Computed values

rhombohedral Ag3SbSe3 (R-3), phosphorus at the antimony position, on 1 of 4 sublattice sites by r2SCAN meta-GGA → ΔE_sub 1.25 eV
tetragonal Fe2PtPdSiGe (P4mm) by LAK → total magnetic moment per atom 0.75 Bohr magnetons per atom
(010) orthorhombic CsRbTlBi surface (Imm2), slab thickness = 12.5 Å by HISS → calculated lowest direct band-gap energy E_dir 0.470 eV
LiAlTe2 (I-42d), (110) surface, 15.7 Å film by HSE06 hybrid DFT → calculated band gap Eg 2.92 eV
GaAl2P2Sb (I-4m2) by WC → harmonic average of the effective mass of holes over crystal directions 0.223 m₀
monoclinic Hf2Ti2GeSi7 (C2), zinc at the germanium position, on 1 of 4 sublattice sites by r2SCAN meta-GGA → density of states within about 0.4 eV of the Fermi energy 0.349 states/eV per atom
CdCo2F6 (P-31m) by r2SCAN+rVV10 → total magnetic moment per atom 0.67 Bohr magnetons per atom
tetragonal Zn4CdS4Se (I-4) by BEEF-vdW (remark: doubtful: it includes the strain energy of another functional's geometry) → heat of formation -0.80 eV/atom
orthorhombic HfNb2TiO8 (Pmm2), neutral titanium on the niobium site (site 1 of 2), 24 atoms per supercell, pure elements as reference by DFT (PBEsol) → defect formation energy -1.80 eV
cubic MgZrRhZn (F-43m), cadmium at the magnesium position, on 1 of 8 sublattice sites by r2SCAN meta-GGA → density of states within about 0.4 eV of the Fermi energy 0.608 states/eV per atom
(010) monoclinic In3Ga2P2As3 surface (Cm), slab thickness = 4.1 Å by HISS → ionization potential 5.94 eV
rhombohedral Pt3AuSb8 (R-3) by r2SCAN meta-GGA → lattice parameter a 9.272 Å, unit cell dimension c 11.38 Å
(010) orthorhombic Zr6C2O surface (Pnnm), slab thickness = 5.6 Å by r2SCAN meta-GGA → work function 3.01 eV
(111) L12 Fe3Ni surface, slab thickness = 4.0 Å by r2SCAN meta-GGA → density of states within about 0.2 eV of the Fermi energy 0.881 states/eV per atom, spin polarization P close to the Fermi level -51.52 %, largest local spin magnetic moment μ_spin 2.973 μB
triclinic Ta5Cu4Ge4 (P-1), neutral interstitial nitrogen, periodic cell with 26 atoms by r2SCAN+SOC → density of states within about 0.4 eV of the Fermi energy 0.307 states/eV per atom
orthorhombic YTaN2O (Pmc2_1), neutral oxygen vacancy, 40 atoms per supercell, pure elements as reference by r2SCAN+rVV10 → defect formation energy 5.68 eV
orthorhombic SnGeTe2 (Pmc2_1), 2D sheet, thickness of 3 layers by MGGAC → calculated band gap Eg 0.54 eV
Mn2CoO6, neutral Co-on-Mn antisite in a sheet, 27-atom cell by HSE06 hybrid DFT (remark: not the ground state; doubtful: two programs disagree under PBEsol) → total spin moment per cell 19 μB
monoclinic Zr3Pd2Zn7 (C2/m), yttrium at the zirconium position (15-fold site), on 1 of 9 sublattice sites by r2SCAN+SOC → density of states within about 0.4 eV of the Fermi energy 0.735 states/eV per atom
(11-20) rhombohedral Cd2HgZn2Se5 surface (R3m), slab thickness = 4.2 Å by HSE06 hybrid DFT → ionization potential 6.26 eV
trigonal Li2TeCl6 (P-31m), 2D sheet, thickness of 3 layers by rVV10 → calculated lowest direct band-gap energy E_dir 2.684 eV
(110) tetragonal PdNiCu surface (I4mm), slab thickness = 7.5 Å by vdW-DF-cx → work function 4.83 eV
cubic MgPtAs (F-43m) by PET-OMat-S (machine-learned potential) → heat of formation -0.60 eV/atom
monoclinic Pb4SSe2Te (P2/m) by r2SCAN meta-GGA → lattice parameter a 7.621 Å, unit cell dimension b 4.403 Å, unit cell dimension c 7.624 Å